First-principles data

Crystal	Space group	Case	observed	Method	Remark	Result
InMo2N3	P63/mmc, #194	-	-	r2SCAN	-	density 8.17 g/cm³; energy relative to the most stable decomposition products 0 meV atom⁻¹; cohesive energy E_c 5.13 eV atom⁻¹; DOS(E_F) 0.18 per eV per atom
La2I3Br2	P21/m	-	-	HSE06	-	calculated electronic band gap 0.87 eV
Ba3YInSb4	Pnnm	-	-	r2SCAN	-	heat of formation -1.15 eV atom⁻¹
FePo2	P-3m1, #164	-	-	r2SCAN+rVV10	-	heat of formation 0.15 eV atom⁻¹
Ba2MnSi2O7I	P4bm, #100	-	-	HSE06	-	calculated electronic band gap 3.29 eV
CrAgAl2	P4mm, #99	-	-	r2SCAN	-	heat of formation -0.09 eV atom⁻¹
KCrSe2	R-3m, #166	-	-	HSE06	-	calculated smallest direct band-gap energy E_g,dir 2.20 eV
NbPTe3Se	P-1, #2	-	-	r2SCAN+rVV10	-	volume 26.9 Å³ per atom
SrNbWO6	P212121	-	-	r2SCAN	-	density 6.47 g/cm³; energy relative to the most stable decomposition products 40 meV atom⁻¹; cohesive energy E_c 6.53 eV atom⁻¹; DOS(E_F) 0.20 per eV per atom
samarium orthoferrite	R3c, #161	-	SmFeO3 (Pnma): saturation magnetisation = 0.008394 T (weak ferromagnetism of canted antiferromagnet)	r2SCAN	4f moments left out	largest site-resolved magnetic moment 3.77 μ_B; magnetic polarization J 0.00 T; FM stabilisation energy against the most favourable competing order -315 meV per magnetic atom
Zn4HfN4	Pnma	-	-	r2SCAN	-	total magnetic moment per atom 0.00 μB/atom
Sn3Se7	P1	-	-	r2SCAN+rVV10	-	volume 27.1 Å³ per atom
CaLaCuFeO5 (201)	P4mm, #99	-	-	r2SCAN+U	may be polar	surface energy γ 1.13 J/m²
CrRe2IrPd2	Ima2	-	-	r2SCAN	-	heat of formation -0.02 eV atom⁻¹
LaCr3	I4/mmm	-	-	r2SCAN	-	density 6.04 g/cm³; energy relative to the most stable decomposition products 51 meV atom⁻¹; cohesive energy E_c 3.55 eV atom⁻¹; DOS(E_F) 0.45 per eV per atom
manganese tetraborate	Pmn21, #31	double counting: following, bands: pbesol, kelvin: 600	-	PBEsol+DMFT at 600 K	-	share of the density of states projected onto magnetic ions at the poorer gap edge in dynamical mean-field theory (0 if there is no gap or a wide band sets it) 21 %
Cu2Ni2O5	Pna21	-	-	r2SCAN+U	-	density 6.04 g/cm³; energy relative to the most stable decomposition products -3 meV atom⁻¹
Be3SiS5	P63mc	-	-	r2SCAN, harmonic	-	softest optical mode frequency at the Γ point (r2SCAN, negative for an unstable mode) -27 cm^-1; highest q = 0 phonon frequency from the analytic part of the r2SCAN dynamical matrix 699 cm^-1; ω_min at cell-doubling q-points (r2SCAN, negative if imaginary) -19 cm^-1; largest imaginary phonon frequency (r2SCAN, given as negative, 0 if none) -27 cm^-1; ω_max (r2SCAN) 704 cm^-1
Ni3HfO5	P-1, #2	-	-	r2SCAN+U	-	largest site-resolved magnetic moment 1.68 μ_B; magnetic polarization J 0.00 T; FM stabilisation energy against the most favourable competing order -90 meV per magnetic atom
MnInAl2	P4/nmm, #129	-	-	r2SCAN	-	heat of formation -0.06 eV atom⁻¹
Sn3SbAs	P21/m, #11	-	-	r2SCAN+rVV10	-	calculated electronic band gap 0.00 eV
Sr2Ag2O3	Pmmn, #59	-	-	r2SCAN	-	volume 16.1 Å³ per atom
cristobalite-type boron arsenate	-	-	-	diffusion Monte Carlo on cohesion (with LDA's fixed nodes, against r2SCAN+rVV10)	-	DMC correction to the cohesive energy -0.05 eV atom⁻¹
FeBeSi (013)	Pnma, #62	spin-paired calculation	-	r2SCAN	-	surface energy γ 2.63 J/m²
Nb4VN6	P-6c2, #188	-	-	r2SCAN	-	volume 10.8 Å³ per atom
Cu20Zn3Be7O40	I-4m2, #119	-	-	r2SCAN	the magnetic order is undecided	total magnetic moment per atom 0.57 μB/atom
AgGeBr3	P1	-	-	r2SCAN+rVV10	-	B_0 17 GPa
Mg3NTe2	C2/m, #12	-	-	r2SCAN+rVV10	-	volume 23.7 Å³ per atom
BaSnMoO6	P-1	-	-	r2SCAN	-	density 5.45 g/cm³; energy relative to the most stable decomposition products 66 meV atom⁻¹; cohesive energy E_c 5.51 eV atom⁻¹
Ni2Sc2Te5	C2/m	-	-	r2SCAN+rVV10	-	density 6.00 g/cm³; energy relative to the most stable decomposition products 52 meV atom⁻¹; cohesive energy E_c 4.26 eV atom⁻¹; DOS(E_F) 0.36 per eV per atom
Sc4Co2Pd5Sn4	P-42m, #111	-	-	r2SCAN	-	rigidity modulus 48 GPa; modulus of elasticity in tension 127 GPa
Sc2MoO6	Pbcn, #60	-	-	r2SCAN	-	volume 11.6 Å³ per atom